Simulation summary

compound; space group; method; remark; result
YNiPt; P63/mmc; r²SCAN; the magnetic order is undecided; total magnetic moment per atom 0.0 μB per atom
La3Hf4N3; R-3m, no. 166; r²SCAN; the magnetic order is undecided; "largest atomic magnetic moment 0.13 Bohr magnetons; saturation magnetization 0.02 T; magnitude of the spin polarisation P at the Fermi energy 1 %; energy of the lowest non-ferromagnetic order relative to the ferromagnetic state 0.4 meV per magnetic atom"
RbMo3Se3; P63/m, no. 176; HSE06; -; calculated energy gap 0.4 eV
In2GeTe4; P3, no. 143; r2SCAN+rVV10; -; heat of formation -0.3 eV atom⁻¹
BeSnBi2; P3m1, no. 156; r2SCAN+rVV10; -; heat of formation 0.1 eV atom⁻¹
Fe7SiO12; Fdd2; r2SCAN+U; the magnetic order is undecided; "largest atomic magnetic moment 3.95 Bohr magnetons; saturation magnetization 0.22 T; energy of the lowest non-ferromagnetic order relative to the ferromagnetic state -136 meV per magnetic atom"
Na5Cd4ReO10; C2/m, no. 12; r2SCAN+rVV10; -; total magnetic moment per atom 0.0 μB per atom
MnSc2O4; Fd-3m, no. 227; r2SCAN+U; -; heat of formation -3.4 eV atom⁻¹